DFT results

Calculations on cubic Ba$_{2}$AuP [Fm-3m] (ion: Ba, by: vacancy, directions: 1) with r2SCAN+rVV10 (on a learned potential's structures, which DFT didn't relax again where its forces were small, with any size correction from that potential's own relaxations) yield an activation energy for barium migration by the vacancy mechanism along the most favourable path of 0.64 eV.